## Ga2TeSe [Pnma], 2D form, 1L
HISS+SOC results
VBM depth below vacuum: 6.13 eV

## Ag2ZnAsS4 [I-4], Si dopant on an As site, on 1 of 4 sublattice sites
HSE06 results
remark: doubtful: the cells may differ in a second way, such as a distortion that only some of them made, so their differences needn't come from the stated change
density of states N(E) averaged over approximately EF ± 0.4 eV: 0.138 states/eV per atom